First-principles data

- ZnBiI (Cmcm, #63), uniaxial ε_[001] = +1.6%, ε$_{⊥}$ = 0: rVV10 calculated band gap 0.00 eV
- TaPdRhAl (I4/mmm): HSEsol calculated band gap 0.00 eV
- BaCu$_{2}$In (R$\bar{3}$m, #166), with the lattice vectors of BaPt$_{2}$In: HSEsol+SOC calculated band gap 0.00 eV
- RuSn$_{2}$ (I4/mcm, #140): r2SCAN+rVV10 calculated band gap 0.00 eV
- Ga$_{2}$BNP$_{2}$ (Cm, #8): HSE06 calculated band gap 1.04 eV
- Y$_{4}$Zr$_{3}$TaAs$_{4}$ (C2/m, #12): r2SCAN calculated band gap 0.00 eV
- Ti$_{2}$Sn$_{3}$S$_{10}$ (P$\bar{3}$m1, #164): HSE06+D3(BJ) calculated band gap 1.10 eV
- ScHfAuZn (P4mm, #99): AM05 calculated band gap 0.00 eV
- In2TeS4 (C2/m), -1.5% biaxial strain in the (001) plane: HSE06+D3 calculated band gap 1.83 eV
- Zn$_{4}$SnSiO$_{8}$ (I$\bar{4}$, #82): HLE17 calculated band gap 3.00 eV
- Sc$_{2}$TiO (Cmmm, #65), with the lattice vectors of Sc$_{2}$ZrO: HISS calculated band gap 0.00 eV
- ZnZrF$_{6}$ (zinc hexafluorozirconate) (R$\bar{3}$, #148), uniaxial ε_[0001] = +1.6%, ε$_{⊥}$ = 0: ωB97X calculated band gap 13.60 eV
- Ca$_{6}$Cu$_{2}$AuBi$_{3}$ (Immm, #71): HSE06 (remark: doubtful: the k-points may have missed a band edge, or a crossing of bands) calculated band gap 0.24 eV
- Ca$_{2}$MoO$_{5}$ (C2, #5), under 6 GPa pressure: DD-PBE0 calculated band gap 5.50 eV
- LaBiO2Se (P21/m): HSE06 calculated band gap 3.13 eV
- BaTaO3 (Pm-3m), on the lattice of BaScO3: HSE06 calculated band gap 0.00 eV